[HSE06 hybrid DFT] tetragonal Se4Ti5 (space group #87), P substituting for Se (PSe), 1 in 12: substitution energy E_sub = 0.3 eV
[HSE06 hybrid DFT] trigonal GeY2 (space group #157), Al substituting for Ge (AlGe) (site 2 of 2), 1 in 9: substitution energy E_sub = 1.3 eV
[SevenNet-0 (machine-learned potential)] tetragonal AlCaSi (space group #109), Ga substituting for Si (GaSi), 1 in 10: substitution energy E_sub = 0.1 eV
[r2SCAN meta-GGA] tetragonal Ag4MgY3 (space group #123), Sr substituting for Y (SrY) (site 3 of 3), 1 in 12: substitution energy E_sub = 0.5 eV
[DFT (PBEsol)] Ca2Cu7Al3 (space group P2/m), Hg substituting for Al (next to 2 Al and 6 Cu), 1 in 6: substitution energy E_sub = 0.4 eV
[PET-OMat-S+D3(BJ) (machine-learned potential)] trigonal CdHg3S8Zn4 (space group #156), Al substituting for Zn (AlZn) (site 2 of 4), 1 in 12: substitution energy E_sub = -0.1 eV
[MS-B86bl] triclinic O2Sc5 (space group #2), vanadium substituting for Sc (site 3 of 3), 1 in 20 (remark: doubtful: it includes the strain energy of another functional's geometry): substitution energy E_sub = 1.3 eV
[r2SCAN meta-GGA] hexagonal Al2Mg3Pt3 (space group #193), Pb substituting for Mg (PbMg), 1 in 12: substitution energy E_sub = 1.1 eV
[HSE06 hybrid DFT] IrGe4 (space group P3121), Ca substituting for Ir, 1 in 6: substitution energy E_sub = 3.1 eV
[PET-OMAD-S (machine-learned potential)] trigonal AgIn2Sc3 (space group #164), Au substituting for Ag (AuAg), 1 in 6: substitution energy E_sub = -0.9 eV
[PET-OMAD-S (machine-learned potential)] NiAg8 (space group I4/mmm), Au substituting for Ag (next to 10 Ag and 2 Ni), 1 in 24: substitution energy E_sub = -0.2 eV
[SOGGA11] Ti5Si3 (space group P63/mcm), Fe substituting for Si, 1 in 12: substitution energy E_sub = 1.8 eV
[LAK] trigonal GeS4Se6Sn4 (space group #156), Si substituting for Sn (SiSn) (site 2 of 4), 1 in 12 (remark: doubtful: it includes the strain energy of another functional's geometry): substitution energy E_sub = 0.3 eV
[r2SCAN+SOC] rhombohedral AgPdPt2Sc4 (space group #166), Hf substituting for Sc (HfSc) (8-fold site), 1 in 16 (remark: doubtful: it includes the strain energy of another functional's geometry): substitution energy E_sub = 0.6 eV
[r2SCAN meta-GGA] hexagonal LaMg2P3Zn (space group #194), Sb substituting for P (SbP) (3-fold site), 1 in 18: substitution energy E_sub = 1.0 eV
[r2SCAN meta-GGA] stannite AZTS, Pb substituting for Ag (PbAg), 1 in 8: substitution energy E_sub = 0.8 eV
[r2SCAN+SOC] CaNb6Sn6 (space group P6/mmm), Ga substituting for Sn (site 1 of 3), 1 in 12 (remark: doubtful: it includes the strain energy of another functional's geometry): substitution energy E_sub = 0.4 eV
[HSE06 hybrid DFT] triclinic Ca3Pt4Zn7 (space group #2), La substituting for Ca (LaCa) (18-fold site), 1 in 6: substitution energy E_sub = -0.9 eV
[HSE06 hybrid DFT] La8Ge5Bi (space group I-4), Ga substituting for Ge (site 1 of 2), 1 in 10: substitution energy E_sub = 0.9 eV
[r2SCAN meta-GGA] tetragonal Ge3Si2 (space group #119), Sn substituting for Si (SnSi) (site 1 of 2), 1 in 20: substitution energy E_sub = 0.3 eV
[DFT (PBEsol)] VIr3 (space group Pm-3m), W substituting for V, 1 in 8: substitution energy E_sub = 0.7 eV
[r2SCAN meta-GGA] alpha-quartz silicon(IV) oxide (space group #154), Bi substituting for Si (BiSi), 1 in 9: substitution energy E_sub = 7.8 eV
[r2SCAN+rVV10] orthorhombic MoNbTe8W2 (space group #25), Sb substituting for Te (SbTe) (next to 1 Nb and 2 W), 1 in 16: substitution energy E_sub = 1.2 eV
[rMS-RPBEl] rhombohedral Cl6InNa3 (space group #148), Se substituting for Cl (SeCl), 1 in 18 (remark: doubtful: it includes the strain energy of another functional's geometry): substitution energy E_sub = 2.5 eV
[OFR2] Nb4AlC2 (space group Cmcm), Sn substituting for Al, 1 in 4 (remark: doubtful: it includes the strain energy of another functional's geometry): substitution energy E_sub = 0.9 eV
[PBEsol+D3(BJ)] rhombohedral F6GaTl (space group #148), Al substituting for Ga (AlGa), 1 in 4 (remark: doubtful: it includes the strain energy of another functional's geometry): substitution energy E_sub = -3.6 eV
[vdW-DF-cx] rhombohedral La4O12Ti3 (space group #148), In substituting for Ti (InTi) (site 2 of 2), 1 in 6 (remark: doubtful: it includes the strain energy of another functional's geometry): substitution energy E_sub = 7.7 eV
[r2SCAN+SOC] trigonal N2TeZr2 (space group #164), Hf substituting for Zr (HfZr), 1 in 12 (remark: doubtful: it includes the strain energy of another functional's geometry): substitution energy E_sub = 0.1 eV
[MACE-MPA-0 (machine-learned potential)] monoclinic HgTe3Zn2 (space group #9), In substituting for Zn (InZn) (site 2 of 2), 1 in 12: substitution energy E_sub = 0.6 eV
[HSE06 hybrid DFT] Pd13Cu3 (space group Amm2), Pt substituting for Pd (site 3 of 7), 1 in 26: substitution energy E_sub = -0.1 eV
[HSE06 hybrid DFT] orthorhombic AgAlSTe (space group #24), Br substituting for Te (BrTe), 1 in 8 (remark: doubtful: it includes the strain energy of another functional's geometry): substitution energy E_sub = 1.1 eV
[rVV10] trigonal BiLa3Se2 (space group #164), I substituting for Se (ISe), 1 in 8 (remark: doubtful: it includes the strain energy of another functional's geometry): substitution energy E_sub = 1.4 eV